hafnium tantalum vanadium sulfide HfTaV₂S₈ (P2/m, no. 10), 2D sheet, 1 layer | HLE17 | work function φ: 7.53 eV
tungsten titanium carbide WTiC₂ (P31m, no. 157) | r²SCAN | atomic volume: 11.3 Å³ per atom